Computed values

## FeGa$_2$Pt (110) (space group P4/mmm, No. 123), thickness t = 8.4 Å
PW91 results
remark: doubtful
WF: 4.78 eV